Computed values

Within PET-OMat-S (machine-learned potential), NbRuFeIn [F-43m] is found to have a lowest optical phonon at the zone centre (negative if imaginary) of 162.4 cm⁻¹.
Within PBEsol, KLiNb$_2$S$_6$ [R3] is found to have a volume of 25.1 Å³/atom.
Mn$_2$Fe$_3$Co$_5$ [P4/mmm] (at 12 GPa) was studied in MEAM (force field), where its volume equals 10.9 Å³/atom.
FeNi$_7$B$_4$ [Cmm2] (+3% shear strain between [001] and [010]) was studied in AM05, where its calculated band gap equals 0.00 eV.
Zr$_4$CuNi [I422] was studied in EAM (force field), where its bulk modulus equals 119 GPa.
Within HSE12, Li3YAs2 [P-3m1] is found to have a calculated smallest direct gap of 2.016 eV and a hole mass (harmonic mean over directions) of 0.270 m_e.
Within HSE06, PtCo$_2$Ge$_4$ [R-3m] is found to have a volume of 14.7 Å³/atom.
Within LDA, NbFe$_4$Rh [F-43m] (spins parallel) is found to have a calculated band gap of 0.00 eV.